DFT results

Compound, Case, Theory, Remark, Thermodynamic charge transition level ε(+1/0) referenced to the Si0.25Ge0.75 valence band maximum [eV], Thermodynamic charge transition level ε(0/-1) referenced to the Si0.25Ge0.75 valence band maximum [eV]
interstitial H near the interface of SiO2 on relaxed Si0.25Ge0.75(001), "z = 8.7 Å into Si0.25Ge0.75 from interface 1, at charge +1 1 Ge and 1 Si neighbours, at charge -1 1 Si neighbours", TASK, one site in one model; a metastable level in HSE06; its depth differs with its charge; the same calculation in HSE06 missed its lab check, 0.47, 0.20